{"formula": "Al₆ScBSb₈", "sg": "P3m1", "xc": "SevenNet-l3i5 (machine-learned potential)", "average volume per atom [Å3/atom]": 29.2}